Computed values

With HSE06 on r²SCAN+rVV10 geometries, we obtain for a freestanding (100)-oriented HfO2 thin film 6 cation layers thick, cut from the ferroelectric orthorhombic Pca2_1 phase (polar axis c, with 2 × (O replaced by NH) on each face per 25 Å² cell) (remark: not checked against measurements; the bare film is only metastable) a ΔE per O → NH substitution vs. the bare slab (NH3 in, H2O out, negative if favorable) of 1.005 eV.
With rev-vdW-DF2, we obtain for CH3OH adsorbed on Ru(0001) precovered with 1.9 chd per nm² (1.59 nm² cell, chd: 1,3-cyclohexadiene) a smallest bond length between O of the adsorbate and Ru of the surface of 2.33 Å, a r(C–H) within the adsorbate of 1.10 Å, a r(C–O) within the adsorbate of 1.44 Å and a r(O–H) within the adsorbate of 0.99 Å.